{"compound": "bixbyite In2O3", "space_group": "No. 206", "system": "substitutional Mo impurity at the In site, C2-symmetric In site, charge +2, 1 unpaired electron", "method": "HSE", "distance from Mo to O (the 2 nearest O) [Å]": 1.87, "stretching force constant between Mo and O (the 2 nearest O) [eV/Å²]": 11.0, "distance from Mo to O (the 3rd to 4th nearest O) [Å]": 1.93, "stretching force constant between Mo and O (the 3rd to 4th nearest O) [eV/Å²]": 10.7, "distance from Mo to O (the 5th to 6th nearest O) [Å]": 2.19, "stretching force constant between Mo and O (the 5th to 6th nearest O) [eV/Å²]": 1.2}